DFT results

r2SCAN+rVV10 run on Y₆SiP₂Te₃ [C2/m, monoclinic] finished: small-sphere absorption in water over the 400–700 nm range = 12 μm²/μm³, small-sphere absorption in water over the 700–1350 nm range = 9.9 μm²/μm³